Calculations on a substrate-free layer, 0.78 nm thick, parallel to the (101) plane of Ta2Si (space group I4/mcm) (12 atomic layers, both faces Ta-terminated and cut 0.34 Å above the next Si layer) with RPBE on rescaled r2SCAN geometries (remark: this method missed its lab check on elements' work functions) yield a workfunction ϕ of 3.91 eV.
With RPBE//r2SCAN+rVV10, we obtain for the clean ZrN(100) surface after uptake of 7.2 I atoms/nm² (0.84 nm² cell) a vacuum level relative to the Fermi level of 4.79 eV and a work-function difference, modified minus unmodified surface of 2.66 eV.
Calculations on initially clean Rh(111) after adsorption of 8.0 I atoms per nm² (0.75 nm² cell) with r2SCAN+rVV10 (remark: r2SCAN+rVV10's magnetism here may be an artefact; this method missed its lab check on level shifts) yield a vacuum level relative to the Fermi level of 4.42 eV and a work-function difference, modified minus unmodified surface of -0.82 eV.
Calculations on initially bare Au(111), after adsorbing 10.3 Cl per nm² (0.87 nm² cell) with rev-vdW-DF2//r2SCAN+rVV10 (remark: a rebuilt layer, which a real surface needn't reach; r2SCAN+rVV10 missed its lab check on level shifts) yield a vacuum level relative to the Fermi level of 7.13 eV and a work-function difference, modified minus unmodified surface of 1.68 eV.
Calculations on an adlayer of IrCp on Ir(100) (1.86 nm² cell) with rev-vdW-DF2 yield a work function at an adsorbate density of 2.1 nm⁻² of 4.02 eV, an average Bader charge per adsorbate at a coverage of 2.1 nm⁻² of 0.14 e, a work function at an adsorbate density of 2.7 nm⁻² of 3.90 eV, an average Bader charge per adsorbate at a coverage of 2.7 nm⁻² of 0.10 e, a work function at an adsorbate density of 3.2 nm⁻² of 3.81 eV and an average Bader charge per adsorbate at a coverage of 3.2 nm⁻² of 0.08 e.
With rev-vdW-DF2, we obtain for the NH2 adlayer on the Al-terminated Ni2Al3(10-11) surface (1.21 nm² cell) (remark: the surface itself rearranges) a work function at an adsorbate density of 10.8 nm⁻² of 2.48 eV, an average Bader charge per adsorbate at a coverage of 10.8 nm⁻² of -0.86 e, a work function at an adsorbate density of 11.6 nm⁻² of 2.43 eV, an average Bader charge per adsorbate at a coverage of 11.6 nm⁻² of -0.86 e, a work function at an adsorbate density of 13.2 nm⁻² of 2.63 eV and an average Bader charge per adsorbate at a coverage of 13.2 nm⁻² of -0.85 e.